Simulation summary

| crystal | symmetry | case | functional | average N–O bond length over 2 bonds to the defect N [Å] | net spin magnetic moment [μ_B] |
|---|---|---|---|---|---|
| rhombohedral LaAlO₃ | R-3c, no. 167 | V_Al–N_O center, charge +2, C1 symmetry | r2SCAN meta-GGA | 1.267 | 0 |
| polar orthorhombic HfO₂ | Pca2₁, no. 29 | Y_Hf–N_O center, charge +2, at a 3-fold site of O, C1 symmetry | r2SCAN meta-GGA | 1.472 | 0 |